First-principles data

C17H11NdO11 (space group P-1) by r²SCAN+rVV10 -> modulus of rigidity 12.0 GPa, Young's modulus E 30.3 GPa, Poisson coefficient 0.26, calculated density 2.27 g/cc, modulus of hydrostatic compression 14.9 GPa, universal anisotropy index A^U 9.2
ScNi8 (space group I4/mmm) by r2SCAN -> real part of the dielectric constant at a wavelength of 633 nm -6.4, imaginary permittivity ε″ at 633 nm 24
Y3MnIr8 (space group R3m) by r2SCAN -> smallest iridium–iridium separation d_min 2.62 Å, shortest Mn–Ir bond length 2.98 Å, shortest Y–Ir bond length 3.01 Å
CsRbHBr3 (space group Cmcm) by r²SCAN+rVV10 -> shortest H–Br bond length 1.71 Å, shortest Rb–Br bond length 3.24 Å, shortest Cs–Br bond length 3.42 Å
Y6NiZn5 (space group Cmmm) by r2SCAN -> compression modulus 68 GPa
Ba3Cu2Zn4 (space group P-6m2) by r2SCAN -> ε2^inter(0.5 eV) 74, ε2^inter(0.75 eV) 46, ε2^inter(1 eV) 36, ε2^inter(1.25 eV) 26, ε2^inter(1.5 eV) 18, ε2^inter(2 eV) 9.3
Rb3NaU3Se8 (space group C2/m) by r²SCAN+rVV10 -> magnetization M 0.4 Bohr magnetons per atom
CuGa (space group C2/m) by r2SCAN -> hyperbolic bandwidth 0.00 eV, average interband dielectric loss factor ε″ over the 800–2500 nm band 29